Compound & Space group & Case & expt. & Functional & Remark & Result \\
\hline
tetragonal dimanganese arsenide & P4/nmm & - & ordered moment = 3.7 μB (tetragonal, powder, for Mn, Mn(I) site, neutron diffraction) & GGA-PBEsol & - & density of states N(E) averaged over approximately E$_{F}$ ± 0.2 eV 0.614 states/eV per atom; spin polarization around the Fermi energy -27.31 %; maximum atom-resolved spin moment 2.874 Bohr magnetons \\
tetragonal Li-Au-Al compound LiAu$_{5}$Al & P4/mmm & - & - & r2SCAN+SOC & - & density of states N(E) averaged over approximately E$_{F}$ ± 0.2 eV 0.283 states/eV per atom \\
L12 TiPd3 & Pm-3m & +1% biaxial strain in the (001) plane & - & revTPSS & - & density of states N(E) averaged over approximately E$_{F}$ ± 0.2 eV 0.540 states/eV per atom; mean Fermi velocity ⟨v$_{F}$⟩ 2.135 10⁵ m/s; elastic strain energy 2.119 meV/atom; mean in-plane stress (negative in compression) 2.708 GPa \\
tetragonal Nb-Cu-Zn compound NbCuZn$_{2}$ & P4/mmm & - & - & r2SCAN meta-GGA & - & density of states N(E) averaged over approximately E$_{F}$ ± 0.2 eV 0.370 states/eV per atom; mean Fermi velocity ⟨v$_{F}$⟩ 6.666 10⁵ m/s; direction-averaged ω$_{p}$ 6.149 eV; basal-plane Drude plasma energy ħω_p 6.735 eV; c-axis unscreened plasma energy 4.767 eV; direction-averaged ρλ 10.53 10⁻¹⁶ Ω m² \\
tetragonal yttrium tantalum germanide (YTaGe) & P4/nmm & fixed YZrGe cell & - & r2SCAN meta-GGA & - & density of states N(E) averaged over approximately E$_{F}$ ± 0.2 eV 0.935 states/eV per atom; direction-averaged ω$_{p}$ 2.912 eV; basal-plane Drude plasma energy ħω_p 3.272 eV; c-axis unscreened plasma energy 2.007 eV; direction-averaged ρλ 17.94 10⁻¹⁶ Ω m²; basal-plane resistivity scaling figure of merit (ρ$_{0λ}$) 14.35 10⁻¹⁶ Ω m² \\
SrLaCo & Cmcm & - & - & PBEsol+SOC & doubtful: the average over energy may be far from the value at the Fermi level itself, and can even change the other way & density of states N(E) averaged over approximately E$_{F}$ ± 0.2 eV 0.974 states/eV per atom \\
tetragonal Hf-Zr-Zn-In compound HfZrZnIn & P4mm & - & - & SCAN & - & density of states N(E) averaged over approximately E$_{F}$ ± 0.2 eV 0.816 states/eV per atom; mean Fermi velocity ⟨v$_{F}$⟩ 3.076 10⁵ m/s \\
monoclinic Pd-Sn compound Pd$_{5}$Sn & C2/m & +3% biaxial (010) strain at constant perpendicular cell length & - & OFR2 & - & density of states N(E) averaged over approximately E$_{F}$ ± 0.2 eV 0.778 states/eV per atom \\
Co2Si & Fm-3m & - & - & r2SCAN+rVV10 & - & density of states N(E) averaged over approximately E$_{F}$ ± 0.2 eV 1.245 states/eV per atom; mean Fermi velocity ⟨v$_{F}$⟩ 3.181 10⁵ m/s; spin polarization around the Fermi energy -56.13 %; maximum atom-resolved spin moment 0.437 Bohr magnetons \\
Ta2GaC MAX phase & P63/mmc & +2.4% biaxial strain in the (0001) plane, other dimensions held & - & WC & - & density of states N(E) averaged over approximately E$_{F}$ ± 0.2 eV 0.424 states/eV per atom \\
cubic Rh-Ir compound Rh$_{3}$Ir & Pm$\bar{3}$m & uniaxial strain ε = -1.5% along [001] & - & SCAN & - & density of states N(E) averaged over approximately E$_{F}$ ± 0.2 eV 1.163 states/eV per atom; mean Fermi velocity ⟨v$_{F}$⟩ 5.359 10⁵ m/s \\
tetragonal Nb-Zn-Mg compound NbZn$_{2}$Mg & P4/mmm & - & - & MS2 & - & density of states N(E) averaged over approximately E$_{F}$ ± 0.2 eV 0.457 states/eV per atom; mean Fermi velocity ⟨v$_{F}$⟩ 4.400 10⁵ m/s \\